Simulation summary

O_i point defect near the interface of a-ZrO2 on a-Al2O3 (5.1 Å into the amorphous Al2O3 from interface 2, bonded to 2 O at charge +2, bonded to 3 Al at charge -2) was studied in HISS (remark: one site in one model; a metastable level in HSE06; its depth differs with its charge; the same calculation in HSE06 missed its lab check), where its ε(+2/+1) − E_VBM, a-ZrO2 equals 1.65 eV.

oxygen vacancy near the a-ZrO2/a-SiO2 interface (2.0 Å into the amorphous ZrO2 from interface 2, at a site bonded to 3 Zr) was studied in HSE06 (remark: one site in one model; a metastable level; the glass itself may hold the carrier; not converged with the cell's size; this method missed its lab check), where its ε(+1/0) − E_VBM, a-ZrO2 equals 4.54 eV, its depth of the (+1/0) defect level below the conduction band edge of amorphous ZrO2 equals 0.52 eV, its ε(+1/0) − E_VBM, a-SiO2 equals 5.04 eV and its depth of the (+1/0) defect level below the conduction band edge of amorphous SiO2 equals 2.44 eV.